First-principles data

Task: estimate the r2SCAN ΔSCF on r2SCAN+rVV10 geometries result for a surface Ti atom (bonded to 5 N, and to N of the adsorbate; 0.1 Å below the adsorbate-free surface's top heavy atom) beside intact adsorbed trimethyl(pyrrolidino)silane on clean TiN(100) (coverage 0.86 per nm²) (remark: its lab check passed, but had no case like this).
Answer: Ti 2p3/2 core-level shift with respect to the substrate line 0.18 eV, ΔBE_initial(Ti 2p3/2) vs. substrate peak 0.28 eV and core-hole screening contribution to the Ti 2p3/2 BE shift relative to the substrate signal -0.10 eV